| compound | case | theory | remark | result |
|---|---|---|---|---|
| Si(111) surface terminated by one H per top-layer Si, after replacement of 5.2 per nm² of the H by Br | one impact of a neutral 25 eV Ar atom, normal incidence, aimed 0.1 Å from the highest Si atom, on a line passing 0.11 Å from an H 1.5 Å above the top and 0.10 Å from an Si at the top, slab at 0 K | r²SCAN molecular dynamics | not checked against measurements; a longer run might end differently; one trajectory, not a mean | number of the slab's bonds left broken 0.00 |
| (100)-oriented Si0.5Ge0.5 (2×1 surface reconstruction, termination of 1 Cl/dimer atom) | one impact of a neutral 50 eV Ar atom, incident at 75° from the normal, on a line that passes 1.85 Å from Cl 1.9 Å above the top and 1.08 Å from Cl 2.0 Å above the top, slab at 0 K | r²SCAN molecular dynamics | not checked against measurements; one trajectory, not a mean | number of the slab's bonds left broken 0.00 |
| pristine (100) facet of MgO | one impact of a neutral 50 eV Ar atom, 0° incidence, targeted 0.1 Å from the highest atom, which is O, passing 0.09 Å from O level with the top and 0.10 Å from Mg 2.1 Å under the top, 0 K slab | r²SCAN molecular dynamics | not checked against measurements; one trajectory, not a mean | number of the slab's bonds left broken 0.00 |
| amorphous SiO2 with 4.1 nm⁻² Si-CH3 | one impact of a neutral 25 eV Xe atom, normal incidence, aimed 0.1 Å from the highest Si atom, on a line passing 1.28 Å from H 1.7 Å above the top and 1.40 Å from C 0.8 Å above the top, slab at 0 K | r²SCAN molecular dynamics | not checked against measurements; one trajectory, not a mean; a learned potential made the glass | number of the slab's bonds left broken (between the atoms that remain, after relaxing) 0.00; number of new bonds in the slab (between the atoms that remain, after relaxing) 0.00 |
| clean monoclinic HfO2(-111) surface | one impact of a neutral 25 eV F atom, normal impact, aimed 0.1 Å from the top Hf atom, perpendicular distances of the path 1.69 Å to O level with the top and 0.10 Å to Hf 0.9 Å below the top, slab temperature 0 K | r²SCAN molecular dynamics | not checked against measurements; the pseudopotentials make the closest collision's repulsion too high; one trajectory, not a mean | number of the slab's bonds left broken 0.00 |
| Mo(110) covered by a half-monolayer O adlayer in threefold hollows, (2×1) periodicity | one impact of a neutral 50 eV Ar atom, normal-incidence trajectory aimed 0.1 Å off the centre of the widest gap between topmost atoms, 1.57 Å from Mo 0.1 Å below the top and 1.60 Å from Mo 0.1 Å below the top, slab at 0 K | r²SCAN molecular dynamics | not checked against measurements; one trajectory, not a mean | number of the slab's bonds left broken 0.00 |